crystal, symmetry, case, theory, remark, result, lab value
BaAgP, P63/mmc, -, HSEsol, -, net magnetization 0.00 μB per atom, -
Mo2TaC2, "P-3m1, #164", -, DFT-r2SCAN, -, density 11.11 g/cm^3; E_hull (compound itself excluded from the hull) 4 meV atom⁻¹; cohesive energy 7.24 eV/atom; electronic density of states at the Fermi level N(E_F) 0.23 per eV per atom, -
K2SnTe3, C2/m, (100) surface, DFT-r2SCAN, perhaps lowered by a distortion, surface energy 0.11 J/m^2, -
NbAlBe2N4, "I-42m, #121", -, DFT-HSE06, -, calculated smallest direct gap 4.65 eV, -
MnCoSe3, "P6322, #182", -, r2SCAN+rVV10, -, volume 18.9 Å³ per atom, -
CoFe2Mn2(01-18) surface, "R-3m, #166", -, DFT-r2SCAN, -, surface energy 1.97 J/m^2, -
Nb2MgN4, "P3, #143", -, DFT-r2SCAN, -, volume 13.9 Å³ per atom, -
Al4Si3, "R3, #146", -, DFT-r2SCAN, -, E_form 0.26 eV/atom, -
Co4Ge5, "P-4c2, #116", -, DFT-r2SCAN, -, maximum local magnetic moment 0.65 μ_B; saturation magnetization 0.00 T; Fermi-level spin polarization magnitude 14 %, -
TaTiN3, "C2/m, #12", -, DFT-r2SCAN, -, calculated bandgap 1.44 eV, -
Mn6Ta3Ti3Ge2Si4, "P-62m, #189", -, DFT-r2SCAN, -, shear elastic modulus 93 GPa; modulus of elasticity in tension 231 GPa, -
Fe2VGe, Fm-3m, -, DFT-PBEsol, -, shear elastic modulus 97 GPa; modulus of elasticity in tension 256 GPa, -
TlCsO2, "I-42d, #122", -, DFT-HSE06, -, calculated smallest direct gap 1.78 eV, -
BiSbCl8(010) surface, "P2, #3", -, r2SCAN+rVV10, -, surface energy 0.10 J/m^2, -
bismuthinite (Bi2S3), -, -, r2SCAN+rVV10, -, density 6.37 g/cm^3; cohesive energy 3.30 eV/atom, "density 6.8081 g/cm³ (bismuthinite, stibnite type, 299 K, X-ray diffraction), cohesive energy 1393.7 kJ/mol (298 K, standard enthalpy of atomisation)"
NiFeLa2Si2, "Pccm, #49", -, DFT-r2SCAN, -, E_form -0.62 eV/atom, -